Computed values

Zr3Ni4Sb2As2 (Fmm2), neutral As-on-Sb antisite, 33-atom cell, from the pure elements / HSE06 (remark: doubtful: it includes the strain energy of another functional's geometry) / E_f: -0.24 eV
AuCsTeSe₂(001) (C2/c, No. 15), 10.9 Å thick film / r2SCAN / theoretical bandgap energy: 1.74 eV